First-principles data

Crystal  System  Theory  Remark  Result
clean tungsten (110) surface  Mo(C6H6)2 adsorbed on a full inhibitor layer of acetylacetone (enol) (bound by Hacac → C5H7O2* + ½ H2; 2.7 per nm²), 1.48 nm² supercell, gas pressure 10 Pa  transition-state theory on optB88-vdW//r2SCAN+rVV10  not checked against measurements; a structure isn't fully relaxed; with estimated vibrations  log10(equilibrium coverage) of the molecularly adsorbed species at 250 °C, as a fraction of sites and with reactions neglected -6.0
Ir_Zr substitutional defect in amorphous ZrB₂  averaged over sites  r2SCAN meta-GGA  not checked against measurements; a learned potential made the glass; some hops don't start from their lowest state; sites were chosen for an easy hop of the host's atom  Em (hop into adjacent Zr vacancy) 1.34 eV
pristine Cu(111) against AlN(0001) whose top-layer Al atoms carry NH₂ (75%) or NH₃ (25%)  initial uptake of HfCl4 after the inhibitor acetylacetone (enol) (100 Pa; a layer with a one-molecule gap in each cell wherever it stays), at 10 Pa precursor  transition-state theory on rev-vdW-DF2//r2SCAN+rVV10 (no better than guessing on published processes)  this method missed its lab check on sticking probabilities; first steps on ideal surfaces, not a film's selectivity; the limits are for a further step that takes 1 s or no time; this approach missed its lab check on selectivity; uptake on Cu(111) may be too high  log10 uptake-rate ratio, Cu(111) over AlN, at 150 °C (lower bound) -8.0; log10 uptake-rate ratio, Cu(111) over AlN, at 250 °C (lower bound) -8.6; log10 uptake-rate ratio, Cu(111) over AlN, at 350 °C (lower bound) -8.9; upper limit of the common logarithm of the uptake rate on Cu(111) divided by that on AlN, 150 °C 0.8; upper limit of the common logarithm of the uptake rate on Cu(111) divided by that on AlN, 250 °C 1.6; upper limit of the common logarithm of the uptake rate on Cu(111) divided by that on AlN, 350 °C 2.1
α-quartz SiO₂  H–C complex (Hᵢ–C_O), charge 0, C1 symmetry, local vibrational mode: the 2nd highest of 2, a bend or wag of H across its bond to C, in a phonon gap  r2SCAN meta-GGA  its lab check passed, but had no case like this  Δω_harm (¹²C→¹³C at defect C) -8.2 cm-1